* Zn-for-Si substitution near the interface of a-SiO2 capping a-InGaZnO4 (model 2), d = 1.9 Å from interface 2 into a-SiO2, local coordination 4 × O: TASK (remark: one site in one model; includes a wider rearrangement of the stack; involves a charge at which the stack's own anions bond to each other; not converged with the cell's size; the same calculation in HSE06 missed its lab check) U_eff (q = -1) 0.14 eV
* NiCp(NO) adsorbed on Ni/Si-terminated NiSi(111) precovered with 2.6 Si per nm², 1.16 nm² of surface per periodic cell: rev-vdW-DF2 (remark: an adsorbed state may be short-lived) nearest-neighbour Ni_ads–Si_surf distance 2.37 Å, shortest adsorbate-surface Ni-Ni bond length 2.60 Å, nearest-neighbour N_ads–Si_surf distance 1.81 Å, nearest-neighbour O_ads–Si_surf distance 1.78 Å, maximum Ni-C bond length within the adsorbate 2.16 Å, longest intra-adsorbate C-C bond length 1.45 Å